At the HSE06 level, Mg4Nb2O9 (space group P-3c1, no. 165) shows a calculated band gap of 5.38 eV. According to r2SCAN+DMFT at 600 K with a fixed double counting, paramagnetic, from the conductivity under 0.5 eV, SrLa3Mn4Sn4 (space group P4mm, no. 99) (double counting: fixed, bands: r2scan, kelvin: 600, wavelength: 5000) has a plasma energy ħω_p from σ_1(ω) below 0.5 eV in dynamical mean-field theory of 2.47 eV.